Simulation summary

r2SCAN gives Cu10InSn (space group C2/m) a density of states within about 0.4 eV of the Fermi level of 0.271 states/eV per atom.
vdW-DF3-opt2 gives hexagonal B2Nb ((10-10) biaxial strain, ε = +1.6%) (remark: without LO-TO splitting) a highest zone-center phonon of 801 cm-1.
PBEsol predicts that Hg4Mg3Se2Te5 (space group R3m) has an elastic constant C44 of 11.33 GPa, a Poisson's ratio (Hill average) of 0.358, a longitudinal speed of sound in a polycrystal of 3.076 km/s, a transverse speed of sound in a polycrystal of 1.447 km/s and an elastic Debye temperature of 152.6 K.
PET-OMAD-S+D3(BJ) (machine-learned potential) gives LuInN2 (space group I41/amd) a shear modulus (Hill average) of 122.0 GPa, a Young's modulus (Hill average) of 301.2 GPa, an elastic constant C11 of 309.5 GPa, an elastic constant C12 of 83.61 GPa, an elastic constant C13 of 142.7 GPa and an elastic constant C33 of 364.4 GPa.